Simulation summary

compound  symmetry  system  method  remark  result  observed
Cd4Ga6O12S  I-43m  -  SevenNet-l3i5+D3(BJ) (machine-learned potential)  -  mean atomic volume 16.4 Å³/atom  -
Al₄P₃As  R3m  with the lattice vectors of Ga₄P₃As  r2SCAN meta-GGA  -  avg. NN distance rNN 2.371 Å; Al-site bond length averaged over the 4 nearest neighbours 2.384 Å  -
NaGaS2  I-42d  -  HSE06 hybrid DFT  -  calculated bandgap energy 3.84 eV  -
NdZnPO  R3̄m  -  MACE-MPA-0 (machine-learned potential)  -  mean atomic volume 18.0 Å³/atom  -
Cs₂UO₄ (caesium uranate)  Cmmm  +2% axial strain in the [100] direction  SG4  -  calculated bandgap energy 2.00 eV  -
Ca2MgHgAs4  I-4m2  on the lattice of Ba2MgHgAs4  HSE06 hybrid DFT  -  average DOS within approximately ±0.2 eV of the Fermi level 0.166 states/eV per atom  -
Ag₂Li₂TiS₄  Aem2  -  HSE06 hybrid DFT  doubtful: it includes the strain energy of another functional's geometry  energy per atom referenced to the I4̄2m atomic arrangement -15.68 meV atom⁻¹  -
Ge₃Si₄C₃  Cm  at 8 GPa  r2SCAN meta-GGA  doubtful: the cell's symmetry or starting geometry may have kept it from a lower structure  mean atomic volume 13.3 Å³/atom  -
In₂Al₃AsBi₄  R3m  with the lattice vectors of In₂Al₃AsSb₄  revTPSS  -  calculated bandgap energy 0.00 eV  -
IrCoCu₂Al₆  P3m1  -  r²SCAN-L  -  calculated bandgap energy 0.00 eV  -
HfZrMoTiO₈  P222  +0.8% axial strain in the [010] direction  PBEsol+DMFT  -  max. long-lived d moment (PM state) 1.779 μB; largest instantaneous d-electron local moment 2.136 μB  -
Mg2SnSiN4  I-42m  +1% uniaxial strain along [001], other dimensions held  HSE06 hybrid DFT  -  onset of the high-absorption region (α ≥ 10/μm) 4.680 eV; reflectance (589 nm) 13.47 %; refractive index at 589 nm 2.160; extinction coefficient κ (λ = 589 nm) 0.000; refractive index at 193 nm 2.436; extinction coefficient κ (λ = 193 nm) 1.060  -
Nb2Mo5  C2/m  -  DFT (PBEsol)  -  enthalpy of formation -0.09 eV atom⁻¹  -
HgMg₂S₃  P3m1  -  PET-OMat-S (machine-learned potential)  -  polycrystalline shear modulus in the Voigt-Reuss-Hill approximation 18.01 GPa; E_VRH 48.51 GPa; C11 82.30 GPa; C12 40.87 GPa; C13 35.41 GPa; C33 86.72 GPa  -
LiLa₂CuO₂S₂  P4̄m2  -  SevenNet-l3i5 (machine-learned potential)  -  C44 32.08 GPa; Voigt-Reuss-Hill Poisson ratio ν_VRH 0.298; speed of sound (longitudinal, polycrystalline) 4.838 km/s; polycrystalline shear wave velocity 2.594 km/s; Debye characteristic temperature from elastic data 334.0 K  -
ZnGaAlS₄  I4̄  at 2 GPa  r2SCAN meta-GGA  -  relative change in volume ΔV/V0 -3.565 %  -
La₂Rh₄FeAs₃  P4̄m2  -  r2SCAN meta-GGA  -  mean atomic volume 18.3 Å³/atom  -
SrPbO₃ (strontium metaplumbate)  I4/mcm  with the lattice vectors of SrRuO₃  r2SCAN meta-GGA  -  avg. NN distance rNN 2.095 Å; Pb-site bond length averaged over the 6 nearest neighbours 2.025 Å  -
Sr₂CoGe  R3m  +2% axial strain in the [0001] direction  DFT (PBEsol)  -  calculated bandgap energy 0.00 eV  -
CsInTlBi  R3m  with the lattice vectors of CsLiTlBi  DFT (PBEsol)  doubtful: the gap is so narrow that the bands may be inverted  CBM effective mass 0.09 m0  -
Ti2Rh  I4/mmm  at 5 GPa  r2SCAN meta-GGA  -  calculated bandgap energy 0.00 eV  Ti2Rh (phase not stated) at ambient pressure: band gap = 0 eV (a metal, no gap)
Au₄SnSb  P4mm  -  DFT (PBEsol)  -  average DOS within approximately ±0.2 eV of the Fermi level 0.298 states/eV per atom  -
Li₂PtH₆ (lithium hexahydridoplatinate(IV))  Fm3̄m  -  DFT (PBEsol)  -  polycrystalline shear modulus in the Voigt-Reuss-Hill approximation 27.10 GPa; E_VRH 64.77 GPa; C11 65.17 GPa; C12 20.51 GPa; C44 30.84 GPa  -
Ta₃Ti₂W₃  Immm  -1.6% axial strain in the [001] direction  HSE06 hybrid DFT  -  calculated bandgap energy 0.00 eV  -
C₄H₄FN₃O  P2₁/c  -  SCAN  -  orientationally averaged effective hole mass (harmonic average) 2.969 m0  -
PbCdS₂  P3m1  with the lattice vectors of PbCdSe₂  DFT (PBEsol)  doubtful: a control may not isolate what it is meant to, or may not be quite as described  CBM effective mass 0.33 m0  -
Hf₂TaSe₆  R3̄  -  HSE06+D3(BJ)  -  average DOS within approximately ±0.2 eV of the Fermi level 0.319 states/eV per atom  -
Sc₂PdCu  Fm3̄m  -  vdW-DF3-opt1  -  average DOS within approximately ±0.2 eV of the Fermi level 0.735 states/eV per atom; Fermi velocity averaged over the Fermi surface 4.848 10⁵ m/s; polycrystalline shear modulus in the Voigt-Reuss-Hill approximation 40.07 GPa; E_VRH 107.5 GPa; C11 152.9 GPa; C12 92.30 GPa  -
Nb₄Al₃  I4/mmm  +3% isotropic strain within the (001) plane  r2SCAN meta-GGA  -  average DOS within approximately ±0.2 eV of the Fermi level 0.858 states/eV per atom; energy relative to the unstrained structure 24.51 meV atom⁻¹; average in-plane stress (σxx + σyy)/2 (tensile > 0) 7.461 GPa  -
TaVSi  P4/nmm  -  DFT-LDA  without LO-TO splitting  highest-frequency Γ mode without LO–TO splitting 438 cm⁻¹  -
Hf₂Nb₂WC₅  R3m  +1.6% isotropic strain within the (0001) plane  vdW-DF-cx  -  average DOS within approximately ±0.2 eV of the Fermi level 0.277 states/eV per atom  -
ScV₂  P6/mmm  +3% isotropic strain within the (0001) plane  optPBE-vdW  -  average DOS within approximately ±0.2 eV of the Fermi level 1.036 states/eV per atom; Fermi velocity averaged over the Fermi surface 2.676 10⁵ m/s; energy relative to the unstrained structure 20.87 meV atom⁻¹; average in-plane stress (σxx + σyy)/2 (tensile > 0) 6.660 GPa  -